Within HSE06, Ti$_\text{i}$ in 4H-SiC (space group No. 186) (4H polytype, charge 0, spin 1, about Cs symmetry, nucleus: Ti with 6 C at 2.13 to 2.36 Å and 6 Si at 2.20 to 2.46 Å, part of the defect and with the most spin) (remark: transition-metal guests' couplings missed their lab check; the ground state is unsure; the orbital term is left out, and may be large) is found to have an axial ⁴⁷Ti hyperfine coupling b (A∥ = a + 2b) of -2.90 MHz. Within PBEsol on HSE06 geometries, the H$_\text{i}$–Ti$_\text{Si}$ center in β-Si$_{3}$N$_{4}$ (space group No. 176) (charge -2, spin 1/2, about Cs symmetry, nucleus: Ti with 1 H at 1.78 Å and 4 N at 1.93 to 2.07 Å, part of the defect and with the most spin) (remark: transition-metal guests' couplings missed their lab check; the orbital term is left out, and may be large) is found to have an axial ⁴⁷Ti hyperfine coupling b (A∥ = a + 2b) of 12.7 MHz.